Calculated properties

When a (110) slab of Au3CuIn (P21/c) (8.7 Å film) is calculated with HSE06, the D(E) averaged from about 0.2 eV below to about 0.2 eV above E_F is 0.259 states/eV per atom.

We ran rMS-RPBEl on a (11-20) slab of RuIr3 (R-3m) (12.1 Å film) and found that its D(E) averaged from about 0.2 eV below to about 0.2 eV above E_F is 1.209 states/eV per atom.

When a (100) slab of VNi2Ga (I4/mmm) (3.9 Å film) is calculated with HSE06, the D(E) averaged from about 0.2 eV below to about 0.2 eV above E_F is 0.308 states/eV per atom.

We ran r2SCAN on the (10-10) surface of Zr3PtPd2Al3 (P-62m) (6.0 Å film) and found that its D(E) averaged from about 0.2 eV below to about 0.2 eV above E_F is 0.662 states/eV per atom.

When Mn3Fe4 (C2/m) is calculated with HISS, the D(E) averaged from about 0.2 eV below to about 0.2 eV above E_F is 0.294 states/eV per atom, the near-E_F spin polarization is -40.74 % and the largest atomic spin magnetic moment is 3.749 μ_B.

We ran vdW-DF2 on Ni2BiS (Pmma) and found that its D(E) averaged from about 0.2 eV below to about 0.2 eV above E_F is 0.595 states/eV per atom.

We ran r²SCAN+SOC on a (11-20) slab of Mg2Pd4AuBi (R-3m) (11.3 Å film) and found that its D(E) averaged from about 0.2 eV below to about 0.2 eV above E_F is 0.427 states/eV per atom.

When BaCoRhGe2 (I-4m2) is calculated with LDA, the D(E) averaged from about 0.2 eV below to about 0.2 eV above E_F is 0.344 states/eV per atom.

When Sn3S3Se2Te (Cm) is calculated with rVV10, the D(E) averaged from about 0.2 eV below to about 0.2 eV above E_F is 0.145 states/eV per atom.

We ran r2SCAN on a (10-11) slab of Ru6Pt (R-3m) (9.3 Å film) and found that its D(E) averaged from about 0.2 eV below to about 0.2 eV above E_F is 1.345 states/eV per atom.

We ran r2SCAN on Sc2ZrN2 (R-3m) and found that its D(E) averaged from about 0.2 eV below to about 0.2 eV above E_F is 0.485 states/eV per atom.

When a (10-10) slab of Y6AlTe2 (P-62m) (14.2 Å film) is calculated with HISS, the D(E) averaged from about 0.2 eV below to about 0.2 eV above E_F is 0.700 states/eV per atom.

We ran r2SCAN on the (10-10) surface of CrNi5 (P-62m) (3.7 Å film) and found that its D(E) averaged from about 0.2 eV below to about 0.2 eV above E_F is 0.871 states/eV per atom, its near-E_F spin polarization is -43.25 % and its largest atomic spin magnetic moment is 2.765 μ_B.

We ran r²SCAN+SOC on a (0001) slab of Rh3In4 (R-3m) (7.2 Å film) and found that its D(E) averaged from about 0.2 eV below to about 0.2 eV above E_F is 0.555 states/eV per atom.

We ran r2SCAN on a (100)-oriented slab of LaIrSn3 (about 10 Å thick (on the ordered crystal's own axes)) and found that its D(E) averaged from about 0.2 eV below to about 0.2 eV above E_F is 0.432 states/eV per atom.

We ran optB88-vdW on the (100) surface of Sc5SiSe4 (I4/m) (17.1 Å film) and found that its D(E) averaged from about 0.2 eV below to about 0.2 eV above E_F is 0.504 states/eV per atom.

We ran PBEsol on Ni3AgSn2Bi (Cm) and found that its D(E) averaged from about 0.2 eV below to about 0.2 eV above E_F is 0.532 states/eV per atom, its polycrystalline shear modulus in the Voigt-Reuss-Hill approximation is 36.93 GPa, its Young's modulus (Voigt–Reuss–Hill average) is 99.80 GPa, its Poisson's ratio (Hill) is 0.351, its longitudinal wave velocity of the polycrystalline aggregate is 4.034 km/s and its aggregate shear-wave velocity V_S is 1.931 km/s.

We ran BLYP on a (001) slab of TaAsTe (Immm) (19.3 Å film) and found that its D(E) averaged from about 0.2 eV below to about 0.2 eV above E_F is 0.607 states/eV per atom.

We ran HSE06 on a (110) slab of MoCoGa (I4mm) (13.7 Å film) and found that its D(E) averaged from about 0.2 eV below to about 0.2 eV above E_F is 0.362 states/eV per atom, its near-E_F spin polarization is -23.26 % and its largest atomic spin magnetic moment is 1.892 μ_B.

We ran r2SCAN on a (110) slab of CoCu3Al (I4mm) (5.6 Å film) and found that its D(E) averaged from about 0.2 eV below to about 0.2 eV above E_F is 0.507 states/eV per atom, its near-E_F spin polarization is -32.51 % and its largest atomic spin magnetic moment is 2.070 μ_B.

When a (110) slab of Ca2BiAs (P4/mmm) (10.0 Å film) is calculated with HSEsol (remark: doubtful), the D(E) averaged from about 0.2 eV below to about 0.2 eV above E_F is 0.643 states/eV per atom.

When the (11-20) surface of VHf2TaC4 (R-3m) (6.3 Å film) is calculated with r2SCAN, the D(E) averaged from about 0.2 eV below to about 0.2 eV above E_F is 0.352 states/eV per atom.

We ran r2SCAN on SrRu2SiP (I4mm) and found that its D(E) averaged from about 0.2 eV below to about 0.2 eV above E_F is 0.427 states/eV per atom.

When the (100) surface of KAgF3 (Pnma) (12.3 Å film) is calculated with r²SCAN+SOC, the D(E) averaged from about 0.2 eV below to about 0.2 eV above E_F is 0.240 states/eV per atom.

When YCoGe2 (Cmcm) is calculated with LDA, the D(E) averaged from about 0.2 eV below to about 0.2 eV above E_F is 0.494 states/eV per atom.

When V2Mo3 (R-3m) is calculated with OFR2, the D(E) averaged from about 0.2 eV below to about 0.2 eV above E_F is 0.615 states/eV per atom.

We ran WC on a (001) slab of BaPdGe (P213) (13.5 Å film) and found that its D(E) averaged from about 0.2 eV below to about 0.2 eV above E_F is 0.497 states/eV per atom.

We ran rev-vdW-DF2 on a freestanding sheet of ordered Hf0.5Zr0.5S1.25Te0.75 (Pm) (2 layers) and found that its D(E) averaged from about 0.2 eV below to about 0.2 eV above E_F is 0.111 states/eV per atom.

We ran MS0 on ScZr2In3 (Cmmm) and found that its D(E) averaged from about 0.2 eV below to about 0.2 eV above E_F is 0.731 states/eV per atom.

We ran PBEsol on a (110) slab of Nb2WCrC2 (P4mm) (8.9 Å film) and found that its D(E) averaged from about 0.2 eV below to about 0.2 eV above E_F is 0.719 states/eV per atom.

When the (110) surface of V4CrMn (P4/mmm) (4.1 Å film) is calculated with PBEsol, the D(E) averaged from about 0.2 eV below to about 0.2 eV above E_F is 1.658 states/eV per atom.

When the (11-20) surface of Ti2In2N (R-3m) (6.2 Å film) is calculated with PBEsol, the D(E) averaged from about 0.2 eV below to about 0.2 eV above E_F is 0.642 states/eV per atom.